Calculated properties

## hydroxyl-terminated beta-Ga₂O₃ (010) surface carrying 5.8 OH/nm² at terminal sites and 5.8 OH/nm² at bridging sites, surface Ga atom (bonded to 4 O, and to O of the adsorbate; 1.9 Å below the adsorbate-free surface's top heavy atom) beside reacted atomic O (turned into HO2 (with OH from the slab, on Ga)), areal coverage of 0.73 per square nanometer
HSE06 ΔSCF on r2SCAN+rVV10 geometries results
remark: its lab check passed, but had no case like this; other products may be lower
Ga 2p3/2 chemical shift referenced to the substrate's own Ga 2p3/2 line: 0.11 eV